First-principles data

Within r²SCAN+rVV10//rev-vdW-DF2, *CHC + *O → *C2 + *OH on Rh(211) (remark: the same calculation in rev-vdW-DF2 missed its lab check; the slab's lower magnetic state isn't used) is found to have a ΔE‡ from the separately adsorbed reactants of 2.11 eV. Within RPBE//rev-vdW-DF2, *CH2C + *O → *CHC + *OH on Ru(10-15) is found to have a ΔE‡ from the separately adsorbed reactants of 1.47 eV. Within r²SCAN+rVV10//rev-vdW-DF2, the reaction Ir(hfac)* + O* → Ir* + CF3C(O)2CHC(CF3)O* on Ir(211) (hfac: hexafluoroacetylacetonate) (remark: the same calculation in rev-vdW-DF2 missed its lab check; the barrier may be too low, as DFT didn't follow the whole path; a much lower path may exist) is found to have a ΔE‡ from the separately adsorbed reactants of 2.09 eV. Within rev-vdW-DF2, the reaction MoO2I2* + Al* → MoO2I* + AlI* on Mo(321) (remark: this method missed its lab check) is found to have a ΔE‡ from the separately adsorbed reactants of 0.46 eV. the reaction CH3NC(CH3)(O)NCH3* + O* → CH3NC(CH3)(O)NCH2* + OH* on Co(0001) was studied in RPBE//rev-vdW-DF2, where its ΔE‡ from the separately adsorbed reactants equals 1.38 eV. *WOF4 + *Si → *WOF3 + *SiF on W(110) was studied in RPBE//rev-vdW-DF2, where its ΔE‡ from the separately adsorbed reactants equals 0.53 eV. Within rev-vdW-DF2, the reaction Al(CH3)3* + TiCl4* → Al(CH3)3Cl* + TiCl3* on the Al-terminated Al3Ti(110) surface (remark: this method missed its lab check; further bonds break past the saddle) is found to have a ΔE‡ from the separately adsorbed reactants of 1.45 eV. the reaction MoF6* + Si* → MoF5* + SiF* on Si-terminated Mo3Si(110) was studied in r²SCAN+rVV10//rev-vdW-DF2 (remark: the same calculation in rev-vdW-DF2 missed its lab check), where its ΔE‡ from the separately adsorbed reactants equals 0.99 eV.